monoclinic LaBi5O9 (Cm), electrons in the conduction band | HSE06 with spin–orbit coupling | S at carrier concentration 1e+18 cm⁻³ and T = 600 K: -632 uV/K | S at carrier concentration 1e+19 cm⁻³ and T = 600 K: -433 uV/K | S at carrier concentration 1e+20 cm⁻³ and T = 600 K: -238 uV/K | S at carrier concentration 1e+21 cm⁻³ and T = 600 K: -74 uV/K
rhombohedral ZnGaPS (R3m), hole-type charge carriers | HSE06 with spin–orbit coupling | S at carrier concentration 1e+18 cm⁻³ and T = 600 K: 591 uV/K | S at carrier concentration 1e+19 cm⁻³ and T = 600 K: 395 uV/K | S at carrier concentration 1e+20 cm⁻³ and T = 600 K: 212 uV/K | S at carrier concentration 1e+21 cm⁻³ and T = 600 K: 79 uV/K
Zn3InAlSe6 (R3), holes | r2SCAN with spin–orbit coupling | S at carrier concentration 1e+18 cm⁻³ and T = 600 K: 603 uV/K | S at carrier concentration 1e+19 cm⁻³ and T = 600 K: 406 uV/K | S at carrier concentration 1e+20 cm⁻³ and T = 600 K: 221 uV/K | S at carrier concentration 1e+21 cm⁻³ and T = 600 K: 90 uV/K
MgZn2O3 (Immm), holes | HSE06 with spin–orbit coupling | S at carrier concentration 1e+18 cm⁻³ and T = 600 K: 794 uV/K | S at carrier concentration 1e+19 cm⁻³ and T = 600 K: 595 uV/K | S at carrier concentration 1e+20 cm⁻³ and T = 600 K: 399 uV/K | S at carrier concentration 1e+21 cm⁻³ and T = 600 K: 216 uV/K
NaNbSe2 (P63/mmc), holes | r2SCAN with spin–orbit coupling (remark: The undoped crystal's own electrons and holes change the coefficient by 10 μV/K or more up to 10¹⁸ per cm³ at 600 K and up to 10¹⁹ at 900 K, and the second set's often at heavier doping and lower temperature too. Those values, of which some even have their sign reversed, hang on the gap, and on giving electrons and holes the same relaxation time. r2SCAN usually makes a gap too narrow. HSE06 gives these bands a gap of 0.97 eV) | S at carrier concentration 1e+18 cm⁻³ and T = 600 K: 526 uV/K | S at carrier concentration 1e+19 cm⁻³ and T = 600 K: 364 uV/K | S at carrier concentration 1e+20 cm⁻³ and T = 600 K: 189 uV/K | S at carrier concentration 1e+21 cm⁻³ and T = 600 K: 91 uV/K
BaMgBiF (P4/nmm), holes | r2SCAN with spin–orbit coupling (remark: The undoped crystal's own electrons and holes change the coefficient by 10 μV/K or more up to 10¹⁸ per cm³ at 900 K, and the second set's often at heavier doping and lower temperature too. Those values hang on the gap, and on giving electrons and holes the same relaxation time. r2SCAN usually makes a gap too narrow. HSE06 gives these bands a gap of 0.90 eV) | S at carrier concentration 1e+18 cm⁻³ and T = 600 K: 530 uV/K | S at carrier concentration 1e+19 cm⁻³ and T = 600 K: 333 uV/K | S at carrier concentration 1e+20 cm⁻³ and T = 600 K: 148 uV/K | S at carrier concentration 1e+21 cm⁻³ and T = 600 K: 69 uV/K
monoclinic MgB2O4 (C2/c), electrons in the conduction band | HSE06 with spin–orbit coupling | S at carrier concentration 1e+18 cm⁻³ and T = 600 K: -517 uV/K | S at carrier concentration 1e+19 cm⁻³ and T = 600 K: -321 uV/K | S at carrier concentration 1e+20 cm⁻³ and T = 600 K: -143 uV/K
monoclinic Ba2ZnAsN (P2_1/m), hole-type charge carriers | HSE06 with spin–orbit coupling | S at carrier concentration 1e+18 cm⁻³ and T = 600 K: 569 uV/K | S at carrier concentration 1e+19 cm⁻³ and T = 600 K: 371 uV/K | S at carrier concentration 1e+20 cm⁻³ and T = 600 K: 174 uV/K | S at carrier concentration 1e+21 cm⁻³ and T = 600 K: 22 uV/K